Computed values

Calculations on LaIrAuGe2 (space group P4/nmm) with r²SCAN yield a mean Bader charge (La) of 1.65 e, a mean Bader charge (Ir) of -1.26 e, a mean Bader charge (Au) of -0.69 e and a mean Bader charge (Ge) of 0.15 e.
Calculations on ordered LaSb0.75As0.25 (space group Cmmm) with r²SCAN+rVV10 yield a sunlight absorbed by an opaque piece of 62 %, a daylight through a 10 nm film of 42 %, a width of hyperbolic range of 0.00 eV and a mean interband ε2 from 800 to 2500 nm of 11.